First-principles data

r²SCAN run on alpha-Sr2VO4 finished: reflectance contrast between polarisations at 633 nm = 6 points, a* minus b* in the CIE L*a*b* colour space = -7.0